HSE06 predicts that interstitial H near the interface of GeO2 on Ge(110) (1.8 Å into the amorphous GeO2 from interface 2, bonded to 1 O at charge +1, bonded to 1 O at charge -1) (remark: one site in one model; one charge is only metastable; the H stays a proton, with its electrons on the stack's own atoms; its depth differs with its charge; this method missed its lab check) has an E$_t$ − E$_v$ (+1/-1), a-GeO$_2$ of 4.15 eV and a trap level (+1/-1) below E$_C$ of a-GeO$_2$ of 1.04 eV.